DFT results

| formula | space group | case | method | remark | result |
|---|---|---|---|---|---|
| SiH(ads) on Ru(10$\bar{1}$5) | - | 1.35 nm² cell | r²SCAN+rVV10//rev-vdW-DF2 | - | mean formation energy per adsorbate at 0.7 per nm², against SiH$_{4}$(g) and H$_{2}$(g) -2.76 eV; mean formation energy per adsorbate at 5.9 per nm², against SiH$_{4}$(g) and H$_{2}$(g) -2.47 eV; mean formation energy per adsorbate at 8.9 per nm², against SiH$_{4}$(g) and H$_{2}$(g) -2.19 eV; mean formation energy per adsorbate at 10.3 per nm², against SiH$_{4}$(g) and H$_{2}$(g) -2.13 eV; mean formation energy per adsorbate at 11.8 per nm², against SiH$_{4}$(g) and H$_{2}$(g) -2.07 eV; mean formation energy per adsorbate at 13.3 per nm², against SiH$_{4}$(g) and H$_{2}$(g) -1.86 eV |
| bulk TiO2 | P42/mnm | etch reaction TiO2(s) + 4 Hacac(g) → Ti(acac)4(g) + 2 H2O(g) | HSE06-D3(BJ)//r²SCAN+rVV10 | only r2SCAN+rVV10 has a lab check's verdict | total reaction energy per atom removed 1.26 eV |
| regular Si-O bond near the interface of HfO2/SiO2 on Si(001) | - | 1.7 Å into the amorphous SiO2 from interface 1, the upper (001) face of Si against SiO2, total charge 0, reaction: among the atoms of Si-O + H2, a step that breaks Hf-H and H-H and forms O-H and Si-H | HISS | one path at one site in one model; a more direct path may be much lower; not checked against measurements | activation energy of the forward reaction 3.10 eV; reverse energy barrier 1.08 eV |
| LaRuSi | P4/nmm | r2SCAN structure | r²SCAN + Boltzmann transport with a constant relaxation time | this method missed its lab check on Hall coefficients for a constant mean free path; a component's sign depends on the scattering that is assumed | ordinary R$_{H}$ at 295 K (H ∥ a, low-field limit, negative if electron-like) -1.04 ×10⁻¹⁰ m³/C; ordinary weak-field Hall coefficient at 295 K with the field along the c axis (negative for electron-like carriers) 2.27 ×10⁻¹⁰ m³/C; direction-averaged ordinary low-field Hall coefficient R$_{H}$ at 295 K (negative for electrons) 0.065 ×10⁻¹⁰ m³/C |
| InGaZnO$_{4}$ (amorphous, quench rate = 270 K/ps) | - | H atom (of a hydroxyl; nearest O at 0.971 and 2.51 Å; its O has Ga at 1.90 Å (which has 4 O), In at 2.30 Å (6 O)) at interstitial H (charge -1; as a hydroxyl; nearest metals Ga at 2.4 Å, In at 2.6 Å, In at 2.6 Å, Zn at 3.0 Å and Ga at 3.2 Å) | DFT (r2SCAN) | such values missed their lab check, which had only other elements; a learned potential made the glass; it may ionize in a larger cell; metals trap two of the electrons, and in HSE06 such forms are almost never as stable as charge +1; includes a lasting rearrangement of the glass | ²H quadrupolar coupling constant (C_Q) 0.283 MHz; asymmetry parameter η of the electric field gradient tensor 0.04 |
| cubic AlAs | - | interstitial C atom (C$_{\mathrm{i}}$) | DFT (r2SCAN) | - | Bader charge of the C atom in charge state +1 -1.71 e; Bader charge of the C atom in charge state 0 -1.75 e; Bader charge of the C atom in charge state -1 -2.35 e; Bader charge of the C atom in charge state -2 -2.41 e |
| bare W(110) | - | tetrakis(dimethylamido)hafnium adsorbed on a full inhibitor layer of chlorotrimethylsilane (bound by SiMe3Cl → SiC3H9* + Cl*; 2.0 per nm²), 1.48 nm² cell | transition-state theory on rev-vdW-DF2//r²SCAN+rVV10 | not checked against measurements; the inhibitors move aside, over an unknown barrier; with estimated vibrations | Arrhenius activation energy for molecular desorption (250 °C) 0.72 eV; log10 of the rate constant for non-dissociative desorption in s⁻¹ at 150 °C 10.5; log10 of the rate constant for non-dissociative desorption in s⁻¹ at 250 °C 12.2 |
| free-standing wurtzite (P6_3mc) AlN(0001) slab with 4 cation layers | - | 2×2 cell, with 1 × (N³⁻ added on the positive face and N³⁻ taken off on the negative face) per 33 Å² cell | r²SCAN+rVV10 | not checked against measurements; unsure, as the film's gap is nearly or fully closed in r2SCAN+rVV10; rough | triplet–singlet energy difference (positive when the singlet is lower) 0.7 eV |
| Ni$_{2}$In$_{3}$ | P$\bar{3}$m1 | - | PBEsol + Boltzmann transport | the same calculation in r2SCAN missed its lab check | a-axis phonon-limited resistivity at 373 K 8.18 μΩ-cm; ρ$_{c}$(373 K), phonon-limited 11.9 μΩ-cm; average electrical resistivity over crystal directions at 373 K, phonon scattering only 9.14 μΩ-cm |
| polar Pca2₁ phase of HfO$_{2}$ with 3.12 cat.% In and 3.12 cat.% Ta | - | stress-free, one quasi-random Hf30InTaO64 cell | r²SCAN+rVV10 | - | mean static k value at fixed strain 21.2; low-frequency dielectric constant along [100], the long axis, at constant strain 18.9; constant-strain static dielectric constant, b-axis component 23.0; static dielectric constant along the polar c axis at fixed strain 21.5 |
| alpha-Al$_{2}$O$_{3}$ | - | C–vacancy defect pair (C$_{\mathrm{O}}$–Va$_{\mathrm{O}}$), in its lowest form at each charge | DFT (r2SCAN) | not checked against measurements | relaxation volume ΔV$_{rel}$ of the 0 charge state 8.1 Å³; strain derivative of the formation energy in charge state 0 under tensile biaxial strain in the (001) plane -130 meV/%; strain sensitivity of the defect formation energy under [100] uniaxial tensile stress, signed minimum over orientations (q = 0) -136 meV/%; maximum ∂E$_{form}$/∂ε over orientations, uniaxial tension along [100] with lateral relaxation, charge state 0 24 meV/% |
| a-SiO$_{2}$ with Si-CH$_{3}$ species at an areal density of 4.1 nm⁻² | - | etch step (*O)3Si(CH3) + H2O(g) → (*O)2Si(CH3)(OH) + *OH (H2O breaking the Si-O back bond), at the Si that starts bonded to O at 1.61, O at 1.64, O at 1.66 and C at 1.84 Å, whose 1.66 Å bond breaks, 1.45 nm² cell | r²SCAN+rVV10 | one patch of a glass that a learned potential made; one site of one small amorphous model | position of the slab's highest filled level prior to reaction, with the vacuum level set to zero -7.25 eV; E$_{LUMO}$ (slab, before reaction, vs. vacuum) -1.11 eV; outward dipole moment of the cell at the TS relative to the unreacted surface 0.10 e Å |
| free-standing (011) slab of polar orthorhombic (Pca21) Hf$_{0.5}$Zr$_{0.5}$O$_{2}$ with 8 cation layers | - | polar axis c, Hf and Zr in alternate planes, with 1 × (F⁻ added on the positive face and O replaced by F on the negative face) per 37 Å² cell | r²SCAN+rVV10 | not checked against measurements; the k-mesh can miss a band edge | χ (bulk CBM, P⁺ surface) 4.05 eV; electron affinity E$_{vac}$ − E$_{C}$ (bulk E$_{C}$, surface with negative bound polarization charge) 2.01 eV |
| Al(N(CH$_{3}$)$_{2}$)2(acac)* → Al(N(CH$_{3}$)$_{2}$)(acac)* + N(CH$_{3}$)$_{2}$* on the Al/Rh-terminated RhAl(110) surface | - | acac: acetylacetonate | RPBE//rev-vdW-DF2 | this method puts whole depositions too far uphill | reaction energy at infinite separation of the adsorbed species -1.15 eV |
| Si vacancy on Si-terminated fluorite CoSi2(311) | - | ideal cut, lowest-energy termination | DFT (r2SCAN) | not checked against measurements; this ideal face wouldn't be stable in equilibrium | magnitude of the imaginary frequency at the saddle point, along [0$\bar{1}$1] 0.7 THz |
| wurtzite AlN with Yb on 33.3% of the cation sites | - | stress-free, one quasi-random Al32Yb16N48 cell | DFT (LDA) | - | static dielectric constant perpendicular to c at fixed strain 9.77; κ$_{33}$ (static, fixed strain) 12.93 |
| aqueous Si(SiH$_{3}$)F$_{2}$-SiH$_{3}$ + H$_{3}$O⁺ reaction (acid hydrolysis of the Si–Si bond in a cluster model of silicon) | - | 3 further explicit waters, etchant at 1 mol/L, direct path with no adduct | DLPNO-CCSD(T)/CBS//B3LYP-D4 plus ωB97M-V/SMD solvation | this method missed its lab check; probably too high, as the hydronium must stay beside the bond | overall free-energy barrier ΔG‡ (25 °C, largest climb from the reactants or any earlier minimum) 165.4 kJ mol⁻¹; log10 k (Eyring, per bond, k in s⁻¹, 25 °C, 1 M etchant) -16.2 |
| ligand-dissociation step Rh(cyclo[CH$_{2}$CH$_{2}$CHCHCH$_{2}$CHCHCH])* ⟶ Rh* + cyclo[CH$_{2}$CH$_{2}$CHCHCH$_{2}$CHCHCH]* at the Rh(111) surface | - | - | r²SCAN+rVV10//rev-vdW-DF2 | the same calculation in rev-vdW-DF2 missed its lab check; a much lower path may exist; DFT didn't follow the whole path; the slab's lower magnetic state isn't used | E$_{a}$ from the adsorbed reactant 1.01 eV |
| AlCpI2 adsorbed on Al-terminated θ-CuAl2(001) | - | - | optB88-vdW//rev-vdW-DF2 | the same calculation in rev-vdW-DF2 missed its lab check on binding energies; an adsorbate has partly split | adsorption Gibbs free energy ΔG$_{ads}$(T, p) at T = 200 °C and p = 10 Pa, harmonic approximation -0.95 eV; adsorption Gibbs free energy ΔG$_{ads}$(T, p) at T = 300 °C and p = 10 Pa, harmonic approximation -0.69 eV; adsorption Gibbs free energy ΔG$_{ads}$(T, p) at T = 400 °C and p = 10 Pa, harmonic approximation -0.43 eV |
| non-crystalline In–Ga–Zn oxide with [In]:[Ga]:[Zn] = 3:1:1 | - | Zn atom (bonded to 4 O; 2.83 Å from the defect) at an O vacancy holding two H (charge +2; as one H on metal and a hydroxyl; the missing O was bonded to 1 In and 3 Zn; nearest metals In at 2.0 Å, Zn at 2.1 Å, Zn at 2.3 Å, Zn at 2.8 Å and Zn at 3.1 Å) | DFT (r2SCAN) | not checked against measurements; a learned potential made the glass; without the cell's charged background, about 0.2 eV higher per unit of positive charge; with the core hole its sign may differ | initial-state Zn 1s core-level shift (CLS) from the mean Zn binding energy in the defect-free film 0.19 eV; initial-state zinc 1s core-electron binding energy minus that of the same atom without the defect 0.05 eV |
| H$_{2}$PO$_{4}$⁻-promoted hydrolytic scission of the Si–N bond of the Si3N4 model cluster Si(NHSiH$_{3}$)$_{2}$(NH$_{2}$)-NH$_{2}$ in water | - | 3 further explicit waters, etchant at 1 mol/L, associative path | ωB97M-V/C-PCM//B3LYP-D4 | this method missed its lab check; ωB97M-V's Si-N barriers are far below those from measured etch rates | overall free-energy barrier ΔG‡ (25 °C, largest climb from the reactants or any earlier minimum) 52.3 kJ mol⁻¹; log10 k (Eyring, per bond, k in s⁻¹, 25 °C, 1 M etchant) 3.6 |
| gaseous IBr | - | name: iodine monobromide | ωB97M-V//ωB97X-D3(BJ) | not checked against measurements; probably a little low, as the bonds to iodine come out too short | vertical electron affinity EA_v 1.44 eV; vertical detachment energy of the anion 3.48 eV |
| ordered Mg$_{0.5}$Cd$_{0.5}$Ag | Fm$\bar{3}$m | - | r²SCAN + Boltzmann transport | this method missed its lab check | intrinsic (phonon-limited) resistivity ρ at 295 K 4.39 μΩ-cm; intrinsic (phonon-limited) resistivity ρ at 373 K 5.60 μΩ-cm; intrinsic (phonon-limited) resistivity ρ at 673 K 10.2 μΩ-cm |
| organosilica glass (SiCOH) with equimolar CH3 and Si (model composition Si$_{22}$C$_{22}$O$_{33}$H$_{66}$) | - | one H2 molecule, at one cell's bottleneck, centred 1.28 Å from the nearest atom of the undisturbed glass, closest contact H to H 2.20 Å | r²SCAN+rVV10 | not checked against measurements; the glass is a bond-switching model | permeation barrier (highest point on the lowest-barrier path through the glass, relative to the free gas) 0.17 eV; overall diffusion barrier along the optimal minimum-energy path (MEP) through the glass, referenced to the lowest-energy site 0.27 eV; change in the permeation barrier due to zero-point motion 0.08 eV |